r²SCAN predicts that CuS$_3$SrY (Cmcm, No. 63) has a frequency of the lowest Γ-point optical mode (negative values denote imaginary frequencies) of 61.48 cm-1, a mean electronic dielectric constant ε$_∞$ of 5.979 and a long-wavelength refractive index n$_∞$ averaged over polarisation directions of 2.445.
r2SCAN+SOC predicts that Ba2Ag2AsBi (P-6m2) has an electronic density of states near the Fermi level (within about 0.2 eV) of 0.053 states/eV per atom.
r²SCAN predicts that Nb$_3$Ta$_4$Ti (P4/mmm, No. 123) has a theoretical VBM–CBM gap of 0.00 eV.
r²SCAN predicts that CPbSi$_8$ (R3m, No. 160) has an electronic density of states near the Fermi level (within about 0.2 eV) of 0.116 states/eV per atom.
HSE gives Al$_2$SSe$_2$ (I4$_1$md, No. 109) a theoretical minimum vertical band gap of 3.603 eV.
TM predicts that RuGe2Al6 (P-62m) has an electronic density of states near the Fermi level (within about 0.2 eV) of 0.272 states/eV per atom.
r2SCAN+SOC predicts that GaIn$_2$SeTe$_2$ (P-3m1, No. 164) (ε$_{biax}$ = +3% in the (11-20) plane) has a theoretical VBM–CBM gap of 0.00 eV.
PBEsol0 gives beta-BaO$_8$P$_2$Zr a theoretical minimum vertical band gap of 6.581 eV.